DFT results

Calculations on As on Si's site next to a vacancy of Si in alpha-quartz SiO2 in P3221 (charge -3, atom: O with 1 As at 1.61 Å, 1.6 Å from the defect) with HSE06 ΔSCF on r2SCAN geometries (remark: such values missed their lab check; an unsure alignment) yield an O 1s core-level shift (CLS) referenced to the ideal bulk crystal of -3.67 eV.

With PBE0-D3(BJ)//ωB97X-D3(BJ), we obtain for the gas-phase dissociative electron attachment e⁻ + MoCl(CO) → Mo(CO)⁻ + Cl (remark: not checked against measurements; a ground state's spin is unsure) a thermochemical threshold Eth(0 K) of 4.01 eV.

With r²SCAN, we obtain for a freestanding 3.1-nm-thick (111)-oriented thin film of Cu in Fm-3m, cubic ([10-1] transport, 15 ML slab, 300 K) (remark: not checked against measurements) a ballistic conductance normalised to width of 46.6 G₀/nm, a Sharvin conductance per unit area of 1.17 ×10¹⁵ S/m², an area-normalized ballistic conductance relative to bulk of 0.993 and a relative conductivity σ/σ_bulk (constant-τ approximation, same τ for both) of 0.935.

With HSE06 ΔSCF on r2SCAN geometries, we obtain for Ge on Si's site next to a vacancy of N in β-Si3N4 in P63/m (charge +1, on the N site with 3 Si at 1.73 to 1.74 Å, atom: Si with 3 N at 1.72 to 1.75 Å, 1.7 Å from the defect) (remark: such values missed their lab check; the frozen core may make Si's shifts 10 to 20% too large) a Si 2p core-level shift (CLS) referenced to the ideal bulk crystal of 0.29 eV.

Calculations on O on Si's site in diamond cubic Si in Fd-3m (neutral, O relaxed off the site, like an interstitial beside a vacancy, 1e20 defects/cm³) with PBEsol (partly with r2SCAN force constants) + T-matrix and Boltzmann transport (remark: the same calculation in r2SCAN missed its lab check; from a small supercell, whose images affect the defect strongly) yield a ⟨τph-def⁻¹⟩ at 1 THz of 1.6 ns⁻¹, a ⟨τph-def⁻¹⟩ at 1.5 THz of 35 ns⁻¹, a ⟨τph-def⁻¹⟩ at 2 THz of 210 ns⁻¹, a ⟨τph-def⁻¹⟩ at 3 THz of 100 ns⁻¹, a ⟨τph-def⁻¹⟩ at 4 THz of 120 ns⁻¹ and a ⟨τph-def⁻¹⟩ at 6 THz of 130 ns⁻¹.

With PBE0-D3(BJ)//ωB97X-D3(BJ), we obtain for the gas-phase ion-pair formation e⁻ + SnH3(iPr) → SnH2(iPr)⁺ + H⁻ + e⁻ (remark: not checked against measurements) a thermochemical threshold Eth(0 K) of 9.41 eV.

Calculations on the reaction N(CH3)2* + CH3OH* → HN(CH3)2* + CH3O* on Mo(321) with RPBE//rev-vdW-DF2 (remark: not checked against measurements) yield a ΔE_rxn (species adsorbed separately) of -0.60 eV.

With vdW-DF2, we obtain for BF₃ on W(110) with one threefold-hollow O per two surface W atoms in a (2×1) arrangement (0.88 intact molecules per nm²) a shortest B-O bond length between adsorbate and surface of 1.57 angstrom.